DFT results

Crystal & Symmetry & Method & Remark & ΔH$_f$ [eV atom⁻¹] \\
\hline
GeSiC & P$\bar{3}$m1 & rSCAN & doubtful: it includes the strain energy of another functional's geometry & 0.15 \\
TiMo$_3$Se$_2$Te$_6$ & P3m1 & LAK & doubtful: it includes the strain energy of another functional's geometry & -0.41 \\